Calculated properties

formula & symmetry & case & functional & computed band gap [eV] & experimental value \\
\hline
GeSb$_2$S$_4$ & - & two-dimensional structure, on the lattice of GeSb2Se4 & vdW-DF2 & 0.00 & - \\
anatase TiO2 & I41/amd & +3% biaxial strain in the (001) plane, other dimensions held & GFN1-xTB (tight binding) & 1.71 & unstrained TiO2 (anatase, I41/amd): band gap = 3.2 eV (bulk value) \\
ZrPt$_2$NiGe$_4$ & #6 & +2% uniaxial strain along [010], other dimensions held & r2SCAN & 0.00 & - \\
orthorhombic calcium titanium trioxide & #62 & +0.5% uniaxial strain along [001] & r2SCAN0 & 4.94 & unstrained CaTiO3 (Pnma): band gap = 3.4 eV \\
MnSe & R-3m & +2% biaxial strain in the (0001) plane & PBE & 0.77 & unstrained MnSe (NaCl type, Fm-3m): band gap = 2.5 eV \\
hafnium germanate (HfGeO$_4$) & #65 & +1.5% biaxial strain in the (001) plane & MS2 & 2.00 & - \\
niobium digermanide (NbGe$_2$) & #139 & started as MoSi2 type & PBE & 0.00 & NbGe2 (phase not stated): band gap = 0 eV (metallic, no gap) \\
ordered Hf$_{0.5}$Zr$_{0.5}$O$_2$ & #7 & - & r2SCAN & 4.34 & - \\